Simulation summary

Crystal	System	Theory	Remark	Result
bare anatase TiO2(101)	ordered monolayer of the amine C4H11N (R-NH2 → RNH2*, R = butyl), 2.58 molecules per nm², 1 per cell	rev-vdW-DF2	-	number of gauche dihedrals in the tail chains 0 per cell; mean count of surface attachment bonds 1 per molecule; N(molecule)–Ti(surface) bond length 2.29 angstrom
pristine Cu(111)	ordered monolayer of the phosphonic acid C11H25O3P (R-PO(OH)2 → RPO3H* + ½ H2, R = undecyl), grafting density 4.55 molecules/nm², 1 per simulation cell	rev-vdW-DF2	-	number of gauche dihedrals in the tail chains 0 per cell; mean count of surface attachment bonds 3 per molecule; average length of the bonds between the molecule's oxygen and surface copper 2.18 angstrom
pristine Rh(111)	ordered monolayer of the thiol C8H18S (R-SH → RS* + ½ H2, R = octyl), grafting density 4.6 molecules/nm², 2 per simulation cell	rev-vdW-DF2	-	number of gauche dihedrals in the tail chains 0 per cell; mean count of surface attachment bonds 2.5 per molecule; average length of the bonds between the molecule's sulfur and surface rhodium 2.40 angstrom
bare monoclinic HfO2(001) substrate	ordered monolayer of the amine C10H6F17N (R-NH2 → RNH2*, R = 1H,1H,2H,2H-perfluorodecyl), grafting density 1.9 molecules/nm², 1 per simulation cell	rev-vdW-DF2	-	number of gauche dihedrals in the tail chains 0 per cell; mean count of surface attachment bonds 1 per molecule; N(molecule)–Hf(surface) bond length 2.36 angstrom
H-terminated Si(100)-(2×1) (one H per dimer atom)	ordered monolayer of the alkyne C12H5F17 (Si-H* + R-C≡CH → Si-CH=CHR*, R = 1H,1H,2H,2H-perfluorodecyl), grafting density 3.38 molecules/nm², 2 per simulation cell	rev-vdW-DF2	-	number of gauche dihedrals in the tail chains 0 per cell; mean count of surface attachment bonds 1 per molecule; average length of the bonds between the molecule's carbon and surface silicon 1.88 angstrom
pristine Co(0001)	ordered monolayer of the phosphonic acid C12H27O3P (R-PO(OH)2 → RPO3H* + ½ H2, R = dodecyl), grafting density 3.81 molecules/nm², 1 per simulation cell	rev-vdW-DF2	-	number of gauche dihedrals in the tail chains 0 per cell; mean count of surface attachment bonds 3 per molecule; average length of the bonds between the molecule's oxygen and surface cobalt 2.13 angstrom
clean α-Al2O3(0001) surface	ordered monolayer of the carboxylic acid C12H24O3 (R-COOH → RCOO* + H*, R = 11-hydroxyundecyl, H* on a surface anion), grafting density 5.11 molecules/nm², 1 per simulation cell	rev-vdW-DF2	-	number of gauche dihedrals in the tail chains 0 per cell; mean count of surface attachment bonds 1 per molecule; O(molecule)–Al(surface) bond length 1.79 angstrom
α-quartz SiO2(0001) surface with a geminal silanol density of 9.7 nm⁻²	ordered monolayer of the aminosilane C22H49NSi (O-H* + R-SiMe2(NMe2) → O-SiMe2R* + HNMe2, R = octadecyl), grafting density 1.95 molecules/nm², 2 per simulation cell	rev-vdW-DF2	-	number of gauche dihedrals in the tail chains 0 per cell; mean count of surface attachment bonds 1 per molecule; average length of the bonds between the molecule's silicon and surface oxygen 1.71 angstrom
pristine W(110)	ordered monolayer of the alcohol C18H38O (R-OH → RO* + ½ H2, R = octadecyl), grafting density 4.04 molecules/nm², 2 per simulation cell	rev-vdW-DF2	-	number of gauche dihedrals in the tail chains 0 per cell; mean count of surface attachment bonds 3 per molecule; average length of the bonds between the molecule's oxygen and surface tungsten 2.21 angstrom
bare monoclinic ZrO2(-111)	ordered monolayer of the phosphonic acid C18H39O3P (R-PO(OH)2 → RPO3H* + H*, R = octadecyl, H* on a surface anion), 4.51 molecules per nm², 2 per cell	rev-vdW-DF2	a proton has passed between the heads, so the equation gives their average form	number of gauche dihedrals in the tail chains 0 per cell; mean count of surface attachment bonds 1.5 per molecule; average length of the bonds between the molecule's oxygen and surface zirconium 2.18 angstrom
clean (100) facet of TiN	ordered monolayer of the phosphonic acid C10H6F17O3P (R-PO(OH)2 → RPO3H* + ½ H2, R = 1H,1H,2H,2H-perfluorodecyl), grafting density 3.2 molecules/nm², 2 per simulation cell	rev-vdW-DF2	-	number of gauche dihedrals in the tail chains 0 per cell; mean count of surface attachment bonds 2 per molecule; average length of the bonds between the molecule's oxygen and surface titanium 2.09 angstrom
pristine Ag(111)	ordered monolayer of the thiol C12H26S (R-SH → RS* + ½ H2, R = dodecyl), grafting density 5.56 molecules/nm², 2 per simulation cell	rev-vdW-DF2	without the metal adatoms that real thiolates bind	number of gauche dihedrals in the tail chains 0 per cell; mean count of surface attachment bonds 2.5 per molecule; average length of the bonds between the molecule's sulfur and surface silver 2.55 angstrom
pristine Ta(110)	ordered monolayer of the thiol C12H26S (R-SH → RS* + ½ H2, R = dodecyl), grafting density 4.35 molecules/nm², 1 per simulation cell	rev-vdW-DF2	-	number of gauche dihedrals in the tail chains 0 per cell; mean count of surface attachment bonds 4 per molecule; average length of the bonds between the molecule's sulfur and surface tantalum 2.59 angstrom
pristine Au(111)	ordered monolayer of the phosphonic acid C8H19O3P (R-PO(OH)2 → RPO3H* + ½ H2, R = octyl), grafting density 3.92 molecules/nm², 2 per simulation cell	rev-vdW-DF2	without the herringbone reconstruction	number of gauche dihedrals in the tail chains 0 per cell; mean count of surface attachment bonds 2 per molecule; average length of the bonds between the molecule's oxygen and surface gold 2.31 angstrom
clean (111) facet of Cu2O	ordered monolayer of the carboxylic acid C9H18O2 (R-COOH → RCOO* + H*, R = octyl, H* on a surface anion), grafting density 4.84 molecules/nm², 3 per simulation cell	rev-vdW-DF2	a non-stoichiometric surface may be more stable; not every molecule is bonded to the surface; protons moved, so the layer isn't quite the equation's product; includes a rearrangement of the surface	number of gauche dihedrals in the tail chains 0 per cell; mean count of surface attachment bonds 0.67 per molecule; average length of the bonds between the molecule's oxygen and surface copper 1.85 angstrom
pristine Mo(110)	ordered monolayer of the carboxylic acid C11H5F17O2 (R-COOH → RCOO* + ½ H2, R = 1H,1H,2H,2H-perfluorodecyl), grafting density 3.58 molecules/nm², 1 per simulation cell	rev-vdW-DF2	a carboxylate has bent over, and binds through its carbon too	number of gauche dihedrals in the tail chains 0 per cell; mean count of surface attachment bonds 8 per molecule; average length of the bonds between the molecule's oxygen and surface molybdenum 2.22 angstrom; average length of the bonds between the molecule's carbon and surface molybdenum 2.48 angstrom
bare monoclinic WO3(001) substrate	ordered monolayer of the sulfonic acid C8H18O3S (R-SO3H → RSO3* + H*, R = octyl, H* on a surface anion), grafting density 1.84 molecules/nm², 1 per simulation cell	rev-vdW-DF2	protons moved, so the layer isn't quite the equation's product	number of gauche dihedrals in the tail chains 0 per cell; mean count of surface attachment bonds 1 per molecule; O(molecule)–W(surface) bond length 2.24 angstrom
pristine Ru(0001)	ordered monolayer of the phosphonic acid C12H24F3O3P (R-PO(OH)2 → RPO3H* + ½ H2, R = 12,12,12-trifluorododecyl), grafting density 3.97 molecules/nm², 1 per simulation cell	rev-vdW-DF2	-	number of gauche dihedrals in the tail chains 0 per cell; mean count of surface attachment bonds 3 per molecule; average length of the bonds between the molecule's oxygen and surface ruthenium 2.25 angstrom